DD-PBE0 on HSE06 geometries run on monoclinic HfO2, P substitutional on O, charge +2, spin 1/2, on the O site with 3 Hf at a mean 2.08 Å, about C1 symmetry, nucleus: Hf with 6 O at 2.03 to 2.27 Å and 1 P at 2.82 Å, 2.82 Å from the atom with the most spin (remark: this charge is never the stable one) finished: atomic spin population (Voronoi partitioning) = 0.081 electrons
transition-state theory on r2SCAN+rVV10 (no better than guessing on published processes) run on adsorbate-free Ru(0001) against non-crystalline Si3N4 with 4.3 NH2 and 4.3 NH per square nanometre, initial uptake of bis(2,4-dimethylpentadienyl)ruthenium after the inhibitor aniline (100 Pa; a layer with a one-molecule gap in each cell wherever it stays), gas-phase precursor at a pressure of 10 Pa (remark: this method missed its lab check on sticking probabilities; first steps on ideal surfaces, not a film's selectivity; one patch of a glass that a learned potential made; the slab has a lower form; this approach missed its lab check on selectivity; uptake on Ru(0001) may be too high) finished: log10 of the Ru(0001)/Si3N4 uptake rate ratio at 150 °C = 13.4, log10 of the Ru(0001)/Si3N4 uptake rate ratio at 250 °C = 10.5, log10 of the Ru(0001)/Si3N4 uptake rate ratio at 350 °C = 8.7
transition-state theory on HSE06-D3(BJ)//r2SCAN+rVV10 (no better than guessing on published processes) run on Si0.5Ge0.5(100)-(2×1), with one Cl on each dimer atom versus amorphous SiO2 with 4.1 OH per nm², initial uptake of Si2H6 with no inhibitor, gas-phase precursor at a pressure of 10 Pa (remark: r2SCAN+rVV10 missed its lab check on sticking probabilities; first steps on ideal surfaces, not a film's selectivity; one patch of a glass that a learned potential made; the limits are for a further step that takes 1 s or no time; the slab has a lower form; this approach missed its lab check on selectivity; uptake on Cl-terminated SiGe may be too low) finished: lower-bound Δlog₁₀(uptake rate) at 400 °C (Cl-terminated SiGe minus SiO2) = -3.7, lower-bound Δlog₁₀(uptake rate) at 500 °C (Cl-terminated SiGe minus SiO2) = -3.1, lower-bound Δlog₁₀(uptake rate) at 600 °C (Cl-terminated SiGe minus SiO2) = -2.6, upper bound on the base-10 logarithm of the ratio of the uptake rate on chlorine-passivated SiGe to that on SiO2 at 400 °C = -0.5, upper bound on the base-10 logarithm of the ratio of the uptake rate on chlorine-passivated SiGe to that on SiO2 at 500 °C = -0.3, upper bound on the base-10 logarithm of the ratio of the uptake rate on chlorine-passivated SiGe to that on SiO2 at 600 °C = -0.2
DFT-r2SCAN run on amorphous InGaZnO4, H atom (neighbours Zn at 1.70 Å (which has 4 O), Ga at 1.86 Å (5 O); nearest O at 2.43 and 2.57 Å) at interstitial H (charge -1; as H on metal; nearest metals Zn at 1.7 Å, Ga at 1.9 Å, In at 3.0 Å, In at 3.3 Å and Zn at 3.4 Å) (remark: such values missed their lab check, which had only other elements; a learned potential made the glass; usually not the lowest form at this charge) finished: ²H quadrupole coupling constant C_Q = 0.037 MHz, ηQ = 0.86
DFT-r2SCAN run on amorphous In-Ga-Zn oxide (In:Ga:Zn = 1:3:6), O atom (bonded to 2 Ga and 2 Zn; 3.24 Å from the defect) at interstitial H (charge -1; as a hydroxyl; nearest metals Zn at 2.5 Å, Zn at 2.5 Å, Zn at 2.6 Å, Zn at 2.8 Å and Zn at 3.0 Å) (remark: such values missed their lab check; a learned potential made the glass; it may ionize in a larger cell; metals trap two of the electrons, and in HSE06 such forms are almost never as stable as charge +1) finished: nuclear quadrupole coupling constant C_Q of ¹⁷O = 4.21 MHz, ηQ = 0.36
DFT-r2SCAN run on amorphous indium gallium zinc oxide with an atomic ratio of In:Ga:Zn = 1:3:2, O atom (bonded to 1 In and 3 Zn; 3.98 Å from the defect) at an O vacancy holding one H (charge -1; as H on metal; the missing O was bonded to 1 In and 3 Ga; nearest metals Ga at 1.8 Å, Ga at 2.2 Å, In at 2.2 Å, Ga at 2.4 Å and Ga at 3.0 Å) (remark: not checked against measurements; a learned potential made the glass; metals trap two of the electrons, and in HSE06 such forms are almost never as stable as charge +1; includes a lasting rearrangement of the glass; without the cell's charged background, about 0.2 eV higher per unit of positive charge; with the core hole its sign may differ) finished: initial-state chemical shift of the O 1s binding energy from its mean in the defect-free film = -0.18 eV, O 1s binding energy shift in the initial-state approximation, relative to the same atom without the defect = -0.02 eV
r2SCAN+rVV10 run on 180° polarization domain wall on (10-10) in wurtzite-structure Zn0.583Mg0.417O, zigzag inversion domain boundary (IDB*), single random configuration of 216 sites (remark: not checked against measurements) finished: DW energy = 163 mJ/m², average Peierls-type barrier for one-step motion of a flat domain wall = 210 mJ/m²
r2SCAN+rVV10//rev-vdW-DF2 run on solid Ru(C9H11O)(C5H5) (C9H11O has SMILES CCCC([O-])=C1C=CC=C1), molecular crystal, space group P212121, 4 formula units per primitive cell, hypothetical packing copied from the Fe analogue (remark: the same calculation in rev-vdW-DF2 missed its lab check on differences between like compounds) finished: ΔE_sub (static, no vibrations) = 122.5 kJ/mol, Δ_subH at 298 K (approximated by static Δ_subE − 2RT) = 117.6 kJ/mol
r2SCAN+rVV10 run on a-SiCN:H with 39 at.% H (modeled as Si36N22C28H54), one N2 molecule, closest guest–host pair N···H at 2.09 Å, in one cell's bottleneck centred 2.04 Å from the nearest atom of the glass without the guest (remark: not checked against measurements; the glass is a bond-switching model; the top is approximate, as no saddle converged) finished: gas permeation barrier, taken as the maximum insertion energy along the easiest path through the glass with respect to the free gas = 0.45 eV, bottleneck energy of the easiest diffusion path through the glass, relative to the most stable site = 0.56 eV, ΔE_ZPE for the barrier to permeation = 0.04 eV
rev-vdW-DF2 run on (Ti_MoV_Se) pair in suspended monolayer 2H-MoSe2 (remark: such values missed their lab check) finished: (+/0) thermodynamic transition level above the valence band edge = -0.16 eV, (+/0) thermodynamic transition level below the conduction band edge = 1.65 eV, ε(+1/0) vs. vacuum = -5.69 eV, (0/−) thermodynamic transition level above the valence band edge = 0.59 eV, (0/−) thermodynamic transition level below the conduction band edge = 0.90 eV, ε(0/-1) vs. vacuum = -4.94 eV
r2SCAN+rVV10//rev-vdW-DF2 run on O2 adsorbed on Ru(0001) precovered with 1.3 dmpd per nm², 1.59 nm² cell, dmpd: 2,4-dimethylpentadienyl (remark: the same calculation in rev-vdW-DF2 missed its lab check on clean surfaces; an adsorbed state may be short-lived; only a state on top of the layer, and a chemisorbed one may have been missed) finished: surface binding energy of the adsorbate, Eb (negative if bound) = -0.18 eV
DFT-PBEsol run on YRu3B2 (space group P6/mmm, hexagonal), r2SCAN-optimized geometry finished: ⟨vF⟩ = 4.52 ×10⁵ m/s